First-principles data

Y,Ce-codoped t-HfO2 (P42/nmc) with 12.5% Y and 6.25% Ce on the cation sublattice and 3.12% of O sites vacant for charge compensation (fully relaxed, single Hf26Y4Ce2O62 SQS) was studied in r²SCAN+rVV10 (remark: the tetragonal cell is distorted, and is tetragonal only on average), where its average QTAIM atomic charge of Y equals 2.26 e, its average QTAIM atomic charge of Hf equals 2.73 e, its average QTAIM atomic charge of Ce equals 2.41 e and its average QTAIM atomic charge of O equals -1.37 e.
the CH3C(C)CHC(CH2)CH2/Ru(10-15) adsorption system was studied in rev-vdW-DF2 (remark: this method missed its lab check), where its ΔE_form (ref. CH4(g) and H2(g)) equals 4.48 eV.